* rhombohedral Pb3Zn2S4Te [R3m, rhombohedral]: DFT (r2SCAN) calculated density 5.610 g/cm3, mean NN distance 2.594 Å, unit-cell edge length a 4.077 Å, cell length c 62.19 Å, mean bond length between the Pb site and its 4 nearest neighbours 2.902 Å
* Rh2O3(II)-type indium oxide, -3% biaxial strain in the (010) plane: DFT (r2SCAN) E_strained − E_unstrained 22.27 meV per atom, average in-plane normal stress (+ tensile, − compressive) -9.998 GPa
* tetragonal Fe7Ga [I4/mmm, tetragonal], +3% biaxial strain in the (110) plane, other dimensions held: OFR2 electronic density of states near the Fermi level (within about 0.2 eV) 0.538 states/eV per atom, spin polarization P close to the Fermi level -30.70 %, maximum atom-resolved spin moment 2.542 μ_B
* rhombohedral PdNiSn4 [R-3m, rhombohedral], on the lattice of CoNiSn4: DFT (LDA) calculated electronic band gap 0.00 eV
* LiK2BiBr6 [R3]: DFT (r2SCAN) θD from elastic constants 117.7 K
* orthorhombic ordered Mg0.5Cd0.5HfO3 [Amm2, orthorhombic]: r2SCAN+D3(BJ) hole effective mass (harmonic mean over directions) 0.867 m_0, ω_max(Γ) of the simulation cell 708.7 cm^-1
* tetragonal Hg3SeTe2 [I-4m2, tetragonal], -2.25% uniaxial strain along [100]: DFT (r2SCAN) cell length c 19.49 Å, calculated density 7.789 g/cm3, mean NN distance 2.766 Å, minimum first-shell coordination distance d_min of Te 2.824 Å, longest Te–neighbour distance in the first coordination sphere 2.828 Å, strain averaged over the two transverse directions 0.810 %
* AgInTe2O8 [C2/m]: r2SCAN+SOC volume per atom 16.0 Å3/atom